First-principles data

Crystal  Space group  Case  Functional  Result
lanthanum niobium germanide LaNbGe3  #194  -  r²SCAN+rVV10  formation enthalpy -0.70 eV/atom
lead zirconium sulfide PbZrS3  #62  -  HSE06+D3  net spin moment 0.00 μB/atom
AsCuIn2Te2  #119  -  r2SCAN meta-GGA  volume per atom 29.7 Å3/atom
Ta5Nb2W5 intermetallic  #12  (010) surface  r2SCAN meta-GGA  electron work function 4.76 eV
Mn2Fe3Al4 intermetallic  #148  non-spin-polarized  r2SCAN meta-GGA  density 6.18 g cm⁻³; cohesive energy 3.81 eV/atom; DOS at E_F 1.377 per eV per atom
Lu2Mn3Si5  P4/mnc  -  r2SCAN meta-GGA  volume per atom 14.8 Å3/atom
strontium copper manganese oxide Sr7Cu8MnO16  #119  -  r²SCAN+U  theoretical energy band gap 0.67 eV
ZnAlSbTe  R3m  neutral Al vacancy  r²SCAN+rVV10  total magnetic moment difference (cell with one vacancy minus perfect cell) 0.00 Bohr magnetons
barium zinc antimonide Ba3Zn2Sb4  #12  -  r2SCAN meta-GGA  net spin moment 0.00 μB/atom
silver indium telluride AgIn2Te4  #166  non-spin-polarized  r²SCAN+rVV10  density 7.11 g cm⁻³; cohesive energy 2.89 eV/atom; DOS at E_F 0.725 per eV per atom
AlB2-type B2Zr  -  (10-11) surface  the study of adsorption in BEEF-vdW (on RPBE's structures)  Bayesian error estimate σ for the adsorption energy of hydrogen (BEEF-vdW) 0.08 eV; BEEF-vdW ensemble standard deviation of the OH adsorption energy 0.21 eV; BEEF-vdW ensemble uncertainty in the adsorption energy difference between H and OH 0.16 eV
ordered Hg0.5Cd0.5Te  #160  -  HSE06+D3  theoretical energy band gap 0.69 eV